Calculated properties

Ru growth on Ru(10-15) by thermal ALD, half-cycle A: Ru(Me-amd)2(CO)<sub>2</sub>, half-cycle B: Si<sub>2</sub>H<sub>6</sub>, doses: 10 Pa for 2 s then 100 Pa for 10 s, with 5 s purges, Me-amd: N,N'-dimethylacetamidinate
functional: a mean-field microkinetic model on rev-vdW-DF2 (worse than guessing on published processes)
remark: this model missed its lab check; every site acts as a step edge in the model; the precursor already loosens a ligand as it lands; the model has no sink for the precursor's carbon, so any that stays limits growth; saturation is unsure, as dense layers rebuild the surface; no growth of Ru, with solid Ru2Si3 favoured; that may be false, as this functional puts deposition too far uphill
net Ru growth per cycle (200 °C): 0.00 atoms/nm²